SbP (space group P2/m)
functional: r2SCAN+rVV10
formation energy: 0.1 eV per atom

TaTe2 (space group C2/m, monoclinic)
functional: r2SCAN+D4
density: 8.99 g/cm³
energy above competing phases: 21 meV/atom
states at Fermi level: 0.46 per eV per atom
measured: TaTe2 (monoclinic, C2/m): density 9.16 g/cm³

Sc5Mg2Hf2Ga4B16 (space group R-3m, rhombohedral)
functional: DFT-r2SCAN
density: 5.47 g/cm³
energy above competing phases: 27 meV/atom
cohesive energy: 5.77 eV/atom
states at Fermi level: 0.22 per eV per atom

ZnWN2 (10-13) (space group P6_3/mmc, hexagonal)
functional: DFT-r2SCAN
surface energy: 2.1 J/m²

Ni5AlGe3 (11-22) (space group P6_3/mcm, hexagonal), nonmagnetic calculation
functional: DFT-r2SCAN
work function: 4.7 eV

Ta2ReZn (331) (space group Fm-3m, cubic)
functional: DFT-PBEsol
work function: 4.4 eV

YZrNi2 (120) (space group Pmn2_1, orthorhombic), nonmagnetic calculation
functional: DFT-r2SCAN
surface energy: 1.5 J/m²

pyrochlore Ca2Sb2O7 (110)
functional: DFT-r2SCAN
work function: 5.6 eV